r2SCAN predicts that LaSO (space group Cmce) (under biaxial strain of -1.2% in the (010) plane) has a maximum distance from S to its first-shell neighbors of 2.088 angstrom and an out-of-plane strain normal to (010) of 0.889 %.
HSE06 gives Ag2SnS2Te (space group Cmc21) (+1.5% uniaxial strain along [100]) a maximum distance from S to its first-shell neighbors of 2.588 angstrom and an average strain perpendicular to the loading direction of -0.483 %.
r2SCAN predicts that silver thiophosphate (Ag3PS4) (space group Pmn2_1) has a maximum distance from S to its first-shell neighbors of 2.066 angstrom.
r²SCAN+D3(BJ) predicts that Hf3SSe3Te2 (space group Cm) (under biaxial strain of +0.8% in the (100) plane) has a maximum distance from S to its first-shell neighbors of 2.536 angstrom and an out-of-plane strain normal to (100) of -0.778 %.